First-principles data

We ran hybrid DFT (HSE06) on the (10-14) surface of Sc2(SO4)3 [R-3c] (ending in ScO2 over O, from the bulk band edges) and found that its CBM depth below vacuum is 1.94 eV.
When the TaScCa2N4(111) surface [P2/m] (2 N termination above Ca2ScTa, from the bulk band edges) is calculated with hybrid DFT (HSE06), the CBM depth below vacuum is 2.78 eV.
We ran hybrid DFT (HSE06) on the ordered In0.875Ga0.125P(110) surface [F-43m] (In3GaP4 termination above P, from the bulk band edges) and found that its CBM depth below vacuum is 4.23 eV.
We ran r²SCAN+rVV10 on the InCd2AgS4(110) surface [I-42m] (AgInS2 termination above Cd2S2, from the bulk band edges) and found that its CBM depth below vacuum is 4.92 eV.
When the (11-20) surface of Gd3ScO6 [R-3] (ending in half a plane of Gd over O, from the bulk band edges) is calculated with DFT (r2SCAN), the CBM depth below vacuum is -0.98 eV.
When the (001) surface of high-pressure clinoenstatite (MgSiO3) [C2/c] (ending in O over 2 O, from the bulk band edges) is calculated with hybrid DFT (HSE06), the CBM depth below vacuum is 1.64 eV.
We ran r²SCAN+rVV10 on the α-Bi2Mg3(0001) surface (Mg termination above Bi, from the bulk band edges) and found that its CBM depth below vacuum is 3.19 eV.
When the (001) surface of Ag2BeSiSe4 [I-4] (ending in half a plane of AgBe over 2 Se, from the bulk band edges) is calculated with hybrid DFT (HSE06), the CBM depth below vacuum is 4.10 eV.
We ran hybrid DFT (HSE06) on the C4H14CdCl4N2(010) surface [P2_1/c] (Cl termination above H, from the bulk band edges) and found that its CBM depth below vacuum is 2.78 eV.
When the (10-1) surface of Ca5CoO6 [C2/m] (ending in Ca5CoO6 over Ca5CoO6, from the bulk band edges) is calculated with r²SCAN+U, the CBM depth below vacuum is 0.94 eV.
When the AlSrB3O7(110) surface [Cmme] (a half-occupied layer of BO termination above O, from the bulk band edges) is calculated with hybrid DFT (HSE06), the CBM depth below vacuum is 1.25 eV.
When the SrCo2As2O8(001) surface [P-1] (Sr termination above 2 O, from the bulk band edges) is calculated with r²SCAN+U, the CBM depth below vacuum is 1.77 eV.
When the LiSbS2(4-1-32) surface [R-3] (a half-occupied layer of Li6Sb6S10 termination above S, from the bulk band edges) is calculated with DFT (r2SCAN), the CBM depth below vacuum is 4.37 eV.
We ran DFT (r2SCAN) on the (010) surface of Y4GeO8 [Pnma] (ending in half a plane of O over half a plane of Y, half a plane of Y, half a plane of O and O, from the bulk band edges) and found that its CBM depth below vacuum is 0.97 eV.
When the Cu2Mg2Ca3As4(10-11) surface [P-3m1] (As termination above Ca, from the bulk band edges) is calculated with hybrid DFT (HSE06), the CBM depth below vacuum is 2.93 eV.
When the Nb4Li2O11(40-1) surface [C2/m] (O termination above Li (out of LiO), a half-occupied layer of Nb, 2 O, O (out of LiO) and Nb, from the bulk band edges) is calculated with hybrid DFT (HSE06), the CBM depth below vacuum is 4.14 eV.
When the CrSiF6(10-1) surface [P-1] (F termination above F and F, from the bulk band edges) is calculated with hybrid DFT (HSE06), the CBM depth below vacuum is 2.52 eV.
When the ordered Hf0.25Ti0.75O2(01-1) surface [P-1] (TiO termination above a half-occupied layer of O and 2 O, from the bulk band edges) is calculated with hybrid DFT (HSE06), the CBM depth below vacuum is 4.39 eV.
We ran DFT (r2SCAN) on the β-MoSi2(10-11) surface (Si termination above MoSi, from the bulk band edges) and found that its CBM depth below vacuum is 4.25 eV.
We ran hybrid DFT (HSE06) on the Ba3GeO5(100) surface [P4/ncc] (Ba termination above O, from the bulk band edges) and found that its CBM depth below vacuum is -1.95 eV.
When the MnNa6Te4(11-20) surface [P6_3mc] (Na (out of NaTe) termination above Te (out of NaTe) and Na, from the bulk band edges) is calculated with hybrid DFT (HSE06), the CBM depth below vacuum is 1.53 eV.
We ran hybrid DFT (HSE06) on the K2SeBr6(201) surface [P4/mnc] (a half-occupied layer of Br termination above a half-occupied layer of Br, a half-occupied layer of K2Br2, a half-occupied layer of Br, Se, a half-occupied layer of Br and K2Br2, from the bulk band edges) and found that its CBM depth below vacuum is 4.51 eV.
When the SrLiN(100) surface [P4_2/mmc] (a half-occupied layer of Sr2N termination above Li2N, from the bulk band edges) is calculated with DFT (r2SCAN), the CBM depth below vacuum is 1.22 eV.
When the (001) surface of Na4UO5 [I4/m] (ending in Na4UO5 over Na4UO5, from the bulk band edges) is calculated with DFT (r2SCAN), the CBM depth below vacuum is 1.89 eV.
When the scheelite ZrGeO4(101) surface (O termination above Ge, O and O, from the bulk band edges) is calculated with DFT (r2SCAN), the CBM depth below vacuum is 3.62 eV.
When the YSc3B4O12(010) surface [P-1] (2 O termination above YScB2O2, from the bulk band edges) is calculated with DFT (r2SCAN), the CBM depth below vacuum is 2.39 eV.
When the CsNaMoO4·2H2O(001) surface [P2_12_12_1] (O termination above O and H, from the bulk band edges) is calculated with DFT (r2SCAN), the CBM depth below vacuum is 2.24 eV.
When the (010) surface of CaPb2UO6 [P21/c] (ending in O over O, from the bulk band edges) is calculated with DFT (r2SCAN), the CBM depth below vacuum is 3.96 eV.
We ran hybrid DFT (HSE06) on the SnRhS(100) surface [P2_1/c] (S termination above Rh, from the bulk band edges) and found that its CBM depth below vacuum is 4.87 eV.
We ran r²SCAN+rVV10 on the Sb2Te2S(01-111) surface [R-3m] (Te termination above Sb, from the bulk band edges) and found that its CBM depth below vacuum is 4.25 eV.
When the Sb2Se3(0001) surface [R-3c] (Sb termination above 3 Se, from the bulk band edges) is calculated with hybrid DFT (HSE06), the CBM depth below vacuum is 4.34 eV. As measured, Sb2Se3 (Pnma) has an electron affinity of 4.15 eV.
When the (311) surface of LiAlSi [F-43m] (ending in half a plane of Si over Al, from the bulk band edges) is calculated with hybrid DFT (HSE06), the CBM depth below vacuum is 3.75 eV.